crystal, symmetry, theory, result
tetragonal intermetallic Ca2RhPd3Sn4, P-4m2, DFT-r2SCAN, unscreened free-carrier plasma energy ħω_p 4.45 eV; minimum unscreened plasma energy over polarizations 2.47 eV; lowest volume plasmon energy Ep 12.49 eV; plasmonic quality factor −ε1/ε2 at 633 nm 0.91; solar absorptance αs (opaque) 35 %; luminous transmittance of a 10 nm thick film 40 %
orthorhombic intermetallic Mg5Pt6Cu, Immm, DFT-r2SCAN, unscreened free-carrier plasma energy ħω_p 6.33 eV; minimum unscreened plasma energy over polarizations 5.94 eV; lowest volume plasmon energy Ep 16.31 eV; plasmonic quality factor −ε1/ε2 at 633 nm 0.43; solar absorptance αs (opaque) 33 %; luminous transmittance of a 10 nm thick film 27 %
tetragonal gold tin phosphide (AuSn3P2), I4/mmm, DFT-r2SCAN, unscreened free-carrier plasma energy ħω_p 7.04 eV; minimum unscreened plasma energy over polarizations 5.91 eV; lowest volume plasmon energy Ep 15.73 eV; plasmonic quality factor −ε1/ε2 at 633 nm 0.65; solar absorptance αs (opaque) 26 %; luminous transmittance of a 10 nm thick film 13 %
tetragonal calcium iridium aluminum silicide (CaIrAlSi2), I-4m2, DFT-r2SCAN, unscreened free-carrier plasma energy ħω_p 4.11 eV; minimum unscreened plasma energy over polarizations 3.18 eV; lowest volume plasmon energy Ep 17.49 eV; solar absorptance αs (opaque) 48 %; luminous transmittance of a 10 nm thick film 25 %; hyperbolic window width 0.00 eV
monoclinic Sc4SnSbTe2, P2/m, r2SCAN+rVV10, unscreened free-carrier plasma energy ħω_p 3.39 eV; minimum unscreened plasma energy over polarizations 3.32 eV; lowest volume plasmon energy Ep 15.92 eV; solar absorptance αs (opaque) 58 %; luminous transmittance of a 10 nm thick film 37 %; hyperbolic window width 0.00 eV
Y2RhAgAl4, Amm2, DFT-r2SCAN, unscreened free-carrier plasma energy ħω_p 3.58 eV; minimum unscreened plasma energy over polarizations 2.56 eV; lowest volume plasmon energy Ep 14.23 eV; plasmonic quality factor −ε1/ε2 at 633 nm 0.17; solar absorptance αs (opaque) 44 %; luminous transmittance of a 10 nm thick film 27 %
cubic La6Si2ON, Fm-3m, DFT-r2SCAN, unscreened free-carrier plasma energy ħω_p 4.56 eV; lowest volume plasmon energy Ep 7.30 eV; solar absorptance αs (opaque) 46 %; luminous transmittance of a 10 nm thick film 31 %; mean interband ε″ (800–2500 nm) 18
orthorhombic intermetallic Ta3VMo8, Immm, DFT-r2SCAN, unscreened free-carrier plasma energy ħω_p 6.56 eV; minimum unscreened plasma energy over polarizations 6.29 eV; lowest volume plasmon energy Ep 10.95 eV; solar absorptance αs (opaque) 35 %; luminous transmittance of a 10 nm thick film 16 %; hyperbolic window width 0.00 eV